crystal, system, method, remark, "ε(0/-1) − E_VBM, In₀.₅Ga₀.₅As [eV]"
"an As dangling bond (backed by one As, one Ga and one In) with O in place of the As near the interface of Al2O3 on As-terminated In0.5Ga0.5As(001)", "0.9 Å into the In0.5Ga0.5As from interface 1, the upper As-terminated (001) face of In0.5Ga0.5As against Al2O3", r2SCAN meta-GGA, one site in one model; a metastable level in HSE06; the same calculation in HSE06 missed its lab check, 0.16